Computed values

The (001) surface plane of Ta3Ru5B2 [#127] (slab: large) was studied in the study of adsorption in BEEF-vdW (on RPBE's structures), where its BEEF-vdW ensemble standard deviation of the CO adsorption energy equals 0.20 eV. The (001) surface of Hf3FeGe3 [C2/m] was studied in the study of adsorption in BEEF-vdW (on RPBE's structures), where its BEEF-vdW ensemble standard deviation of the CO adsorption energy equals 0.20 eV. The (10-11) surface plane of NaPd6As4 [#187] was studied in the study of adsorption in BEEF-vdW (on RPBE's structures), where its BEEF-vdW ensemble standard deviation of the CO adsorption energy equals 0.12 eV. Within the study of adsorption in BEEF-vdW (on RPBE's structures), the (110) surface plane of Pt3Ge [#12] is found to have a BEEF-vdW ensemble standard deviation of the CO adsorption energy of 0.18 eV. Within the study of adsorption in BEEF-vdW (on RPBE's structures), the (010) surface of Zr3AlC [Cmcm] is found to have a BEEF-vdW ensemble standard deviation of the CO adsorption energy of 0.35 eV. Within the study of adsorption in BEEF-vdW (on RPBE's structures), the (31-1) surface of Zr4BN2 [C2/m] (slab: large) is found to have a BEEF-vdW ensemble standard deviation of the CO adsorption energy of 0.40 eV. Within the study of adsorption in BEEF-vdW (on RPBE's structures), the (210) surface of Y4Pt3Ga [Pm] (slab: large) is found to have a BEEF-vdW ensemble standard deviation of the CO adsorption energy of 0.38 eV. The (10-11) surface plane of BaPtSb [#187] was studied in the study of adsorption in BEEF-vdW (on RPBE's structures), where its BEEF-vdW ensemble standard deviation of the CO adsorption energy equals 0.18 eV. The (110) surface plane of Mo2RhB2 [#58] was studied in the study of adsorption in BEEF-vdW (on RPBE's structures), where its BEEF-vdW ensemble standard deviation of the CO adsorption energy equals 0.13 eV. The (001) surface plane of Zr4V4Ni3Ru [#6] (slab: large) was studied in the study of adsorption in BEEF-vdW (on RPBE's structures), where its BEEF-vdW ensemble standard deviation of the CO adsorption energy equals 0.26 eV. The (31-1) surface plane of Ta2Nb2C3 [#12] was studied in the study of adsorption in BEEF-vdW (on RPBE's structures), where its BEEF-vdW ensemble standard deviation of the CO adsorption energy equals 0.32 eV. The (10-10) surface plane of Zr2AlN MAX phase was studied in the study of adsorption in BEEF-vdW (on RPBE's structures), where its BEEF-vdW ensemble standard deviation of the CO adsorption energy equals 0.21 eV. Within the study of adsorption in BEEF-vdW (on RPBE's structures), the (130) surface of V3GaC [Cmcm] is found to have a BEEF-vdW ensemble standard deviation of the CO adsorption energy of 0.22 eV. Within the study of adsorption in BEEF-vdW (on RPBE's structures), the (0001) surface plane of V2PdC [#194] is found to have a BEEF-vdW ensemble standard deviation of the CO adsorption energy of 0.20 eV. Within the study of adsorption in BEEF-vdW (on RPBE's structures), the (0001) surface plane of Zr2TaC2 [#156] (slab: large) is found to have a BEEF-vdW ensemble standard deviation of the CO adsorption energy of 0.26 eV. The (210) surface plane of MoCoB [#62] was studied in the study of adsorption in BEEF-vdW (on RPBE's structures), where its BEEF-vdW ensemble standard deviation of the CO adsorption energy equals 0.18 eV.